Task: estimate the LAK on r²SCAN geometries result for hexagonal SiC (4H, P6₃mc) with 3.0×10²¹ Tl atoms/cm³ occupying 6.25% of the Si positions (periodic array of neutral dopants, site beside 4 C (hexagonal), at the undoped r2SCAN lattice, site symmetry 3m, no spin-orbit coupling) (remark: not checked against measurements; another form is close in energy, and other methods may prefer it; its carriers are neither clearly free nor bound; the valence band edge is ill-defined).
Answer: calculated ⟨E⟩ − E_v of the majority-spin impurity band in the bandgap 0.33 eV, calculated lower edge of the majority-spin in-gap impurity band relative to the VBM -0.25 eV, calculated majority-spin in-gap impurity band maximum above the valence band edge 0.69 eV, occupied fraction of the impurity-derived majority-spin gap states 80 %, Tl character of the majority-spin in-gap impurity band 21 % and weight on the first coordination shell of Tl of the majority-spin impurity band (IB) within the bandgap 54 %

Q: What does LAK on r²SCAN geometries give for titanium-doped α-Ga₂O₃ (R-3c), 3.12% Ga-site substitution, 1.3×10²¹ cm⁻³ (periodic array of neutral dopants, at the undoped r2SCAN lattice, site symmetry 1, no spin-orbit coupling) (remark: not checked against measurements; another form is close in energy, and other methods may prefer it)?
A: The calculated ⟨E⟩ − E_v of the majority-spin impurity band in the bandgap is 3.87 eV, the calculated lower edge of the majority-spin in-gap impurity band relative to the VBM is 3.86 eV, the calculated majority-spin in-gap impurity band maximum above the valence band edge is 3.87 eV, the occupied fraction of the impurity-derived majority-spin gap states is 96 %, the Ti character of the majority-spin in-gap impurity band is 88 % and the weight on the first coordination shell of Ti of the majority-spin impurity band (IB) within the bandgap is 6 %.